Calculated properties

compound & symmetry & system & theory & remark & E_surf [J/m2] \\
\hline
(100) ThCrS3 surface & No. 62 & thickness t = 10.6 Å & SevenNet-0 (machine-learned potential) & not the ground state & 0.6 \\
(110) MgAgBi surface & No. 216 & thickness t = 16.4 Å & DFT-HSE06 & doubtful: it includes the strain energy of another functional's geometry & 0.5 \\